At the r2SCAN+rVV10 level, SnNbS2 (P63/mmc) shows a calculated band gap of 0.00 eV.
According to PBE0, lutetia (Lu2O3) (Amm2) has a calculated band gap of 5.29 eV. Experimentally, Lu2O3 (Ia-3) has a band gap of 5.5 eV.